First-principles data

transition-state theory on r2SCAN+rVV10 predicts that one Si atom on free-standing graphene with a four-atom hole (one C and its three neighbours) (remark: not checked against measurements; bonds of the sheet break open; only between two bound sites, not for getting free; leaving the opening costs more; rough, by a factor of ten or more; no tunnelling) has a log10 k (k in s⁻¹) for crossing the sheet's penetration barrier at 25 °C, starting from the landing site of 0.3, a log10 of the frequency factor in s⁻¹ for through-sheet crossing from the as-landed state at 25 °C of 12.5, a log10 k (k in s⁻¹) for crossing the sheet's penetration barrier at 400 °C, starting from the landing site of 7.1 and a log10 of the frequency factor in s⁻¹ for through-sheet crossing from the as-landed state at 400 °C of 12.5.
transition-state theory on r2SCAN+rVV10 predicts that a single Cl atom on free-standing monolayer h-BN with a four-atom hole (one N and its three neighbours) whose 6 edge atoms are each terminated by one H (remark: not checked against measurements; the atom probably desorbs more easily than it passes; rough, by a factor of ten or more; no tunnelling) has a log10 k (k in s⁻¹) for crossing the sheet's penetration barrier at 25 °C, starting from the landing site of -9.6, a log10 of the frequency factor in s⁻¹ for through-sheet crossing from the as-landed state at 25 °C of 11.5, a log10 k (k in s⁻¹) for crossing the sheet's penetration barrier at 400 °C, starting from the landing site of 2.2 and a log10 of the frequency factor in s⁻¹ for through-sheet crossing from the as-landed state at 400 °C of 11.6.